Simulation summary

We ran LDA on the Li3AlGa2S3Se3(010) surface (space group Cm, no. 8) (16.5 Å slab) (remark: doubtful: it includes the strain energy of another functional's geometry) and found that its surface energy γ is 0.5 J/m^2.